Crystal & Space group & System & Method & Remark & Result \\
\hline
Sr2CdAsSb & Cmc21 & - & PET-OMat-S (machine-learned potential) & - & formation energy per atom -0.90 eV per atom \\
FeOsRhGe & F-43m & - & HISS & - & volume 13.4 Å³ per atom \\
MgCd2HgS4 & Pm & - & hybrid DFT (HSE06) & - & calculated band gap 2.12 eV \\
La4SnPb3O4 & I4mm & - & DFT (r2SCAN) & - & volume 24.1 Å³ per atom \\
BaMn2Bi2 & I4/mmm & at 1.5 GPa & BEEF-vdW & - & magnetic moment 0.00 μB per atom \\
Ag2CuGeS4 & I-4 & - & DFT (PBEsol) & - & electrical resistivity at 300 K 79.2 μΩ·cm \\
thortveitite-type Co2As2O7 & - & - & SevenNet-0 (machine-learned potential) & - & lowest q = 0 optical phonon frequency ν_opt (minus sign if imaginary) -72.22 1/cm \\
KSnP & P3m1 & - & DFT (PBEsol) & without LO-TO splitting & highest phonon wavenumber at q = 0 (without LO–TO splitting) 302 1/cm \\
Pt2SO & Fmmm & - & DFT (r2SCAN) & - & volume 15.6 Å³ per atom \\
Ba2Ca4SeS5 & C2/m & - & DFT (r2SCAN) & - & average nearest-neighbor distance around S (CN = 6) 3.001 angstrom; average nearest-neighbor distance around Se (CN = 6) 3.052 angstrom \\
CaNiSi2 & C2/m & - & MACE-MPA-0 (machine-learned potential) & - & frequency of the highest optical mode at Γ in the computed cell 366.0 1/cm \\
Li2SnGeSe2S2 & Fmm2 & - & hybrid DFT (HSE06) & - & ρ_calc 3.872 g/cc; average nearest-neighbour interatomic distance 2.393 angstrom; unit-cell parameter a 9.481 angstrom; cell length b 9.616 angstrom; cell parameter along the c axis 8.040 angstrom; mean distance between the tin site and the 8 closest atoms 3.226 angstrom \\
Be2CuAlTe4 & I-42m & - & r2SCAN+SOC & - & volume 25.0 Å³ per atom \\
V2RhSi2 & P4/mbm & at the lattice parameters of Ti2RhSi2 & WC & - & magnetic moment 0.45 μB per atom \\
chalcopyrite-ordered InGaAs2 & - & - & DFT (r2SCAN) & - & volume 25.5 Å³ per atom \\
MgNbGa2 & P4/mmm & - & DFT (LDA) & - & lowest q = 0 optical phonon frequency ν_opt (minus sign if imaginary) 145.9 1/cm \\
CaIn2TiO6 & R3 & at 6 GPa & DD-r2SCANH & - & calculated band gap 5.42 eV \\
TlCdBiCl6 & P312 & - & DFT (r2SCAN) & doubtful & average electron effective mass 1.11 m_e \\
TiZrWN3 & P-6 & - & DFT (PBEsol) & - & bulk modulus B0 303 GPa \\
MgCd5Te6 & C222 & sheared by +4.5% between the [010] and [001] axes & DD-r2SCANH & - & calculated lowest direct bandgap 2.028 eV \\
Ba2O8IBr3 & C2 & - & SOGGA & - & mean clamped-ion dielectric constant 3.628; static refractive index n(0) averaged over directions 1.905 \\
BaCa3Pd & Pm-3m & - & WC & doubtful & average DOS within approximately ±0.2 eV of the Fermi level 0.729 states/eV per atom \\
BaSnSeO6 & P312 & - & SevenNet-0+D3(BJ) (machine-learned potential) & - & lowest q = 0 optical phonon frequency ν_opt (minus sign if imaginary) 88.50 1/cm \\
Cs2KCo3Se6 & C2/m & +1.2% biaxial strain in the (100) plane & hybrid DFT (HSE06) & - & calculated lowest direct bandgap 1.731 eV; strain energy per atom 1.865 meV/atom; mean in-plane stress σ∥ (positive = tensile) 1.069 GPa \\
CsKH2Br4 & I422 & - & DFT (PBEsol) & - & formation energy per atom -1.17 eV per atom \\
InGaSSe & R3m & - & rev-vdW-DF2 & - & harmonic mean of the directional hole effective masses 0.278 m_e; Voigt–Reuss–Hill shear modulus 17.28 GPa; Hill Young's modulus EH 43.08 GPa; elastic constant C11 77.09 GPa; elastic constant C12 21.96 GPa \\
In5AlP4As2 & P3m1 & - & DFT (LDA) & - & volume 24.9 Å³ per atom \\
Cu2ZnPbSe4 & I-4 & at 6 GPa & PET-OMat-S (machine-learned potential) & - & lowest q = 0 optical phonon frequency ν_opt (minus sign if imaginary) 47.09 1/cm \\
MoGe2 & P6222 & - & CHGNet 0.3.0 (machine-learned potential) & without LO-TO splitting & highest phonon wavenumber at q = 0 (without LO–TO splitting) 231 1/cm \\
Ga3AlBP5 & R3m & - & PET-MAD-S 1.6+D3(BJ) (machine-learned potential) & - & lowest q = 0 optical phonon frequency ν_opt (minus sign if imaginary) 64.46 1/cm \\
Hg7S5Te2 & R3m & - & DFT (r2SCAN) & without LO-TO splitting & highest phonon wavenumber at q = 0 (without LO–TO splitting) 273 1/cm \\
NaLi2F3 & Immm & - & AM05 & - & elastic Debye temperature θD 486.8 K \\